Computed values

1. EtCp adsorbed on Ru(0001): optB88-vdW//rev-vdW-DF2 (remark: the same calculation in rev-vdW-DF2 missed its lab check) formation energy relative to CH4(g) and H2(g) 4.66 eV
2. clean cobalt (0001) surface, (cyclopentadienyl)tris(dimethylamido)hafnium adsorbed, 0.84 nm² periodic slab, gas held at 10 Pa: transition-state theory on rev-vdW-DF2//r2SCAN+rVV10 (remark: this method missed its lab check on desorption; crowded by its periodic images) log10(equilibrium coverage) of the molecularly adsorbed species at 250 °C, as a fraction of sites and with reactions neglected -4.4
3. clean Ge(001)-2×1 with +1.5% in-plane biaxial strain, reaction GeH4(g) → GeH3* + H* (dissociative adsorption) at the two atoms of one dimer (bare Ge and bare Ge), cell cross-section 2.64 nm² parallel to the surface: transition-state theory on r2SCAN+rVV10 (remark: this method missed its lab check on barriers) log10 of the number of barrier crossings per second per free site from the gas at 1 Torr, 300 °C 1.2, log10 of the number of barrier crossings per second per free site from the gas at 1 Torr, 400 °C 1.4, log10 of the number of barrier crossings per second per free site from the gas at 1 Torr, 500 °C 1.7, log10 k (s⁻¹) for barrier crossing from the adsorbed state, 300 °C 7.5, log10 k (s⁻¹) for barrier crossing from the adsorbed state, 400 °C 8.2, log10 k (s⁻¹) for barrier crossing from the adsorbed state, 500 °C 8.7
4. NH2/NH-terminated amorphous Si3N4 (4.3 NH2/nm², 4.3 NH/nm²), reaction N-H* + Ru(tmm)(CO)3 → N-Ru(CO)3(tmm·H)* (Ru(tmm)(CO)3 = tricarbonyl(trimethylenemethane)ruthenium) at a full inhibitor layer of CF3COOH (bound by CF3COOH + NH2* → C2O2F3* + NH3; 3.4 per nm²), less one molecule per cell,, cell footprint 1.16 nm²: ωB97M-V//r2SCAN+rVV10 (remark: not checked against measurements; from a constrained structure, not a true saddle; its edge-sharing tetrahedra may be unusually reactive; one patch of a glass that a learned potential made; the slab has a lower form; the true top may be higher) apparent barrier (transition state vs. separated reactants) 0.45 eV, energy barrier with respect to the adsorbed state 1.24 eV, change in transition-state energy due to the inhibitor (inhibited − uninhibited, most favorable site on each) -0.10 eV
5. pristine amorphous Al2O3, reaction SiMe3(NMe2) → SiMe3* + NMe2* (dissociative adsorption), calculated in a cell of 1.11 square nanometers: rev-vdW-DF2//r2SCAN+rVV10 (remark: not checked against measurements; one patch of a glass that a learned potential made) ΔE_ads of the pre-reaction complex (negative when bound) -1.82 eV, product energy relative to the isolated reactants -2.05 eV, reaction energy (from the separated reactants to the product, at the best site found) -2.61 eV
6. CH2OH(a) → CHOH(a) + H(a) on IrAl(110)-Al/Ir: RPBE//rev-vdW-DF2 (remark: not checked against measurements) Δ_rE for separately adsorbed species -0.37 eV
7. hydrogen-terminated silicon (111) with one Si-H bond per top-layer atom, etch step (*Si)3Si(OH) + HF(g) → (*Si)2SiF(OH) + *SiH (HF breaking the Si-Si back bond), computational cell spanning 1.15 nm² in the surface plane: HSE06-D3(BJ)//r2SCAN+rVV10 with a CCSD(T) cluster correction (remark: not checked against measurements) ΔE_ads prior to reaction (< 0 when bound) -0.39 eV, ΔE (separated reactants → product) -0.46 eV
8. I/Al(111) with 3.6 I atoms nm⁻² adsorbed on the originally clean surface, removal of one surface atom as AlI3(g), simulation cell with a 0.83 nm² cross-section parallel to the surface: rev-vdW-DF2//r2SCAN+rVV10 (remark: not checked against measurements; an upper bound) energy of removal at the most favourable site found, using surface ligands where any are needed 1.95 eV